* Li2Nb2Se3Te in P3m1, No. 156: r2SCAN hole mass (harmonic mean over directions) 0.672 m_e
* TlCdPCl6 in P312, No. 149: PBEsol hole mass (harmonic mean over directions) 1.129 m_e, shear modulus (Hill average) 6.40 GPa, Young's modulus (Hill average) 17.37 GPa, elastic constant C11 35.42 GPa, elastic constant C12 23.02 GPa
* Zn2Cd3S2Te3 in Imm2, No. 44: r2SCAN hole mass (harmonic mean over directions) 0.410 m_e, highest zone-centre vibration of the computed cell 289.8 cm⁻¹, energy of mixing from Cd5S2Te3 and Zn5S2Te3 in the Imm2 structure -2.838 meV/atom
* CsK3Zn2Se4 in Cm, No. 8: PBEsol (remark: doubtful) hole mass (harmonic mean over directions) 1.457 m_e